Calculated properties

formula & system & method & remark & result \\
\hline
amorphous SiCN:H with a hydrogen content of 39 at.% (simulation cell Si36N22C28H54) & reaction Si-CH3 + H2O → Si-OH + CH4 of one molecule with one Si-CH3 bond, at one 1.87 Å bond picked for a low transition state, with the attacked Si bonded to 2 N and 2 C, and the leaving C to 3 H and 1 Si at angles of 109°, 110° and 114° to the bond, before the molecule comes & r2SCAN+rVV10 & the glass is a bond-switching model & Bader charge of the attacked Si 2.90 e; Bader charge of the leaving C -0.70 e \\
porous methylated silica glass (SiCOH) containing two CH3 groups per three Si (modeled by Si27C18O45H54) & reaction Si-O + HCl → Si-Cl + H-O of one molecule with one Si-O bond, reactant complex at a single typical site: bond length 1.62 Å, Si under attack with 3 O and 1 C neighbors, departing O with 2 Si neighbors and a bond angle of 150° & r2SCAN+rVV10 & the glass is a bond-switching model & Bader charge of the attacked Si 3.16 e; Bader charge of the leaving O -1.64 e; Bader charge of the molecule's Cl -0.38 e; Bader charge of the transferred H 0.36 e \\